At the RPBE//rev-vdW-DF2 level, Cl loss from Ta(CH$_{3}$)(NH)Cl* to give Ta(CH$_{3}$)(NH)* and Cl* on the N-terminated (10-11) facet of epsilon-TaN (remark: an earlier saddle may be higher) shows an activation energy from the adsorbed reactant of 1.00 eV.

According to RPBE//rev-vdW-DF2, the reaction Hf(N(CH3)2)CpN* → HfCpN* + N(CH3)2* on Hf/N-terminated HfN(100) has an activation energy from the adsorbed reactant of 1.34 eV.

At the RPBE//rev-vdW-DF2 level, the reaction Ti(N(CH3)2)3(Cp)* → Ti(N(CH3)2)2(Cp)* + N(CH3)2* on Si-terminated C54-TiSi2(111) precovered with 3.3 N(CH3)2 per nm² (in-plane cell area 1.82 nm²) (remark: the reactant is unbound in this method, so this means little) shows an activation energy from the adsorbed reactant of 2.50 eV.

At the RPBE//rev-vdW-DF2 level, the reaction SiFI2* → SiFI* + I* on Si/Ti-terminated Ti5Si3(0001) (remark: the program warned about an electronic state; the barrier may be far too high, as the path may not begin at the reactant's lowest pose) shows an activation energy from the adsorbed reactant of 0.62 eV.

At the rev-vdW-DF2 level, the reaction Cu(P(CH3)3)(Cp)* → Cu(Cp)* + P(CH3)3* on Al-terminated θ-CuAl2(001) precovered with 6.0 C2H5 per nm² (1.83 nm² cell) (remark: this method missed its lab check on clean surfaces' barriers; the surface itself rearranges; it may split as it lands; the layer rearranges into a higher form than its reference, and a lower one may exist; the search may have missed a lower arrangement of the layer; getting through the layer probably has a higher barrier) shows an activation energy from the adsorbed reactant of 1.84 eV.

According to RPBE//rev-vdW-DF2, NH$_{3}$* → NH$_{2}$* + H* on Al/Co-terminated CoAl(110) with 6.6 preadsorbed AlCl per nm² (in-plane cell area 0.91 nm²) has an activation energy from the adsorbed reactant of 1.20 eV, a reverse E$_{a}$ relative to isolated adsorbed products of 1.19 eV and a transition-state destabilization relative to the clean surface, both energies referenced to the gas (positive = less stable) of 0.37 eV.

At the optB88-vdW//rev-vdW-DF2 level, the reaction SiH3CH3* → SiH2CH3* + H* on Ru/Si-terminated CsCl-type RuSi(110) precovered with 2.1 tmm per nm² (0.97 nm² cell, tmm: trimethylenemethane) (remark: the same calculation in rev-vdW-DF2 missed its lab check on clean surfaces' barriers; it may split as it lands) shows an activation energy from the adsorbed reactant of 0.39 eV.

According to rev-vdW-DF2, CHNH* splitting into CH* and NH* on the (110) facet of D0₂₃-ZrAl$_{3}$, Al-terminated (remark: this method missed its lab check) has an activation energy from the adsorbed reactant of 0.76 eV.

At the r2SCAN+rVV10//rev-vdW-DF2 level, the surface dissociation step CH$_{3}$CH(CH$_{2}$)NCCH$_{3}$* + * → CH$_{3}$C(CH$_{2}$)NCCH$_{3}$* + H* on Co/Si-terminated CoSi$_{2}$(110) (remark: the same calculation in rev-vdW-DF2 missed its lab check) shows an activation energy from the adsorbed reactant of 0.96 eV.

According to RPBE//rev-vdW-DF2, the reaction SiCl2I2* → SiClI2* + Cl* on Si-terminated ZrSi2(021) (axes c < a < b) (remark: the path may rise further; only an estimate, as no saddle converged; the reactant is unbound in this method, so this means little) has an activation energy from the adsorbed reactant of 0.04 eV.

According to rev-vdW-DF2, the reaction HCHO* → CH2* + O* on Ir(111) precovered with 1.9 (MeCp) per nm² (1.61 nm² cell) (remark: this method missed its lab check on clean surfaces' barriers) has an activation energy from the adsorbed reactant of 0.99 eV.

At the r2SCAN+rVV10//rev-vdW-DF2 level, CH$_{3}$C(CH$_{2}$)(CH$_{3}$)N(ads) → CH$_{3}$C(CH$_{2}$)CH$_{3}$(ads) + N(ads) on Mo$_{3}$Si(110) (Si termination, Si precoverage 14.8 nm⁻²) (in-plane cell area 1.35 nm²) (remark: the same calculation in rev-vdW-DF2 missed its lab check on clean surfaces' barriers; the surface itself rearranges; an adsorbed state may be short-lived; the layer has a lower arrangement that the search missed; the layer rearranges into a lower form than its reference; the barrier may be too low, as DFT didn't follow the whole path) shows an activation energy from the adsorbed reactant of 0.78 eV.